{"formula": "CoNiSi2 (110) surface", "sg": "Pmm2", "case": "thickness t = 8.6 Å", "xc": "DFT (PBEsol)", "workfunction [eV]": 4.98}
{"formula": "TiVC2", "sg": "R-3m", "xc": "DFT (PBE)", "atomic volume [Å3/atom]": 9.5}
{"formula": "Ge2STe (010) surface", "sg": "Cm", "case": "thickness t = 12.1 Å", "xc": "DFT (r2SCAN)", "conduction band minimum below the vacuum level [eV]": 4.08}
{"formula": "MgCr2O4", "sg": "I41/amd", "case": "neutral vacant magnesium site, supercell of 28 atoms", "xc": "DFT (r2SCAN)", "mean outward relaxation of the nearest neighbours around the defect [Å]": 0.108, "maximum host-atom displacement [Å]": 0.111}
{"formula": "NiCu6", "sg": "C2/m", "case": "(001) surface, 7.6 Å film", "xc": "DFT (PBE)", "electronic density of states near the Fermi level (within about 0.2 eV) [states/eV per atom]": 0.453}
{"formula": "ZrOs2 (10-10) surface", "sg": "P63/mmc", "case": "thickness t = 9.0 Å", "xc": "DFT (PBEsol)", "electronic density of states near the Fermi level (within about 0.2 eV) [states/eV per atom]": 1.155}
{"formula": "Cu3In2AlO6", "sg": "C2/m", "case": "neutral O vacancy (next to 2 Al, 1 Cu and 1 In), 36-atom cell, from the pure elements", "xc": "MACE-MPA-0 (machine-learned potential)", "formation enthalpy [eV]": 4.29}
{"formula": "InGaSSe", "sg": "P63mc", "xc": "DFT (r2SCAN)", "remark": "doubtful: it includes the strain energy of another functional's geometry", "formation energy from the elements [eV/atom]": -0.69}
{"formula": "B5P3As2", "sg": "R3m", "case": "neutral boron interstitial, supercell size: 40 atoms, reference: pure elements", "xc": "DFT (r2SCAN)", "formation enthalpy [eV]": 5.25}
{"formula": "Ti5CN4", "sg": "R-3m", "case": "nitrogen-site oxygen (site 2 of 2), 25% O-doped", "xc": "DFT (PBE)", "a-axis length [Å]": 3.023, "c-axis lattice parameter [Å]": 37.17, "average nearest-neighbor distance at the 6-coordinate dopant site [Å]": 2.213, "per-atom volume change ΔV/V0 [%]": 1.002}
{"formula": "MnP-type CrP", "xc": "DFT (r2SCAN)", "electronic density of states near the Fermi level (within about 0.2 eV) [states/eV per atom]": 0.730}
{"formula": "Hf2Sn2S3Se5", "sg": "Cm", "xc": "rev-vdW-DF2", "electron effective mass m* [m₀]": 0.76}